## PdNiCu2Sn4 (P-3m1)
r2SCAN meta-GGA results
calculated band gap: 0.00 eV

## orthorhombic FeMoAs2 (No. 31), -3% equibiaxial strain in (100)
DFT (PBE) results
calculated band gap: 0.00 eV

## tetragonal Cu2TlSe2 (No. 139), +2.4% equibiaxial strain in (100)
LDA (VWN) results
calculated band gap: 0.00 eV

## monoclinic Mg4CuBi2Sb3 (No. 6)
DFT (PBE) results
calculated band gap: 0.00 eV

## MgF2 (Imma), started as C2/m
HSE06@PBE results
calculated band gap: 8.57 eV
measured: MgF2 (P42/mnm): optical gap = 11.8 eV (single crystal, approximate one-photon absorption edge)

## monoclinic Ge3TiO8 (No. 12)
DFT (PBEsol) results
calculated band gap: 1.68 eV

## Cu4Ag2GaSn (Amm2), -1% biaxial strain in the (010) plane
WC results
calculated band gap: 0.00 eV

## tetragonal VMoSe5 (No. 107)
DFT (PBEsol) results
calculated band gap: 0.00 eV

## orthorhombic SrSnO3 (No. 62)
HSE06@PBE results
calculated band gap: 3.04 eV
measured: band gap = 4.16 eV

## hexagonal PbSb (No. 187), with the lattice vectors of PbBi
DFT (PBEsol) results
calculated band gap: 0.00 eV
measured: unstrained PbSb (phase not stated): band gap = 0 eV (a metal, no gap)

## beta-In2Se3 (R-3m)
PBE+D3 results
calculated band gap: 0.00 eV
measured: band gap = 1.31 eV (β)

## diamond cubic Si
GW (G0W0 from PBE) results
calculated band gap: 1.15 eV
measured: band gap = 1.12 eV (diamond structure)

## B2AsN (P-4m2)
HSE03 results
calculated band gap: 0.41 eV

## orthorhombic NbMoTiVSi4 (No. 25), +1.2% equibiaxial strain in (010)
DFT (PBEsol) results
calculated band gap: 0.00 eV

## orthorhombic Si2GeO6 (No. 21)
DFT (PBEsol) results
calculated band gap: 4.65 eV

## Sc6InAlN8 (P-42m)
DFT (PBEsol) results
calculated band gap: 2.16 eV

## rhombohedral Li2TaNbO6 (No. 148), -3.6% [0001] uniaxial strain, lateral dimensions fixed
DFT (PBE) results
calculated band gap: 2.92 eV

## In3GaSe3S (P3m1)
PBE0@PBE results
calculated band gap: 1.72 eV

## monoclinic Mg2CdZn3O6 (No. 8), -0.5% equibiaxial strain in (001)
DFT (PBEsol) results
calculated band gap: 0.86 eV

## In2GeSiO7 (Cm), +3% biaxial strain in the (001) plane, other dimensions held
HSE06@PBE results
calculated band gap: 3.71 eV

## tetragonal Cs2PbSnCl6 (No. 83), -3% [110] uniaxial strain, lateral dimensions fixed
HSE06@PBE results
calculated band gap: 1.85 eV

## wurtzite InN (No. 186)
B3LYP results
calculated band gap: 1.14 eV
measured: band gap = 0.7 eV (300 K, direct)

## PtNi3Si4 (Cmc21), +1.6% uniaxial strain along [010]
DFT (PBE) results
calculated band gap: 0.00 eV

## SiSe2 (C2)
HSE06@PBE results
calculated band gap: 2.32 eV
measured: SiSe2 (phase not stated): band gap = 2.4 eV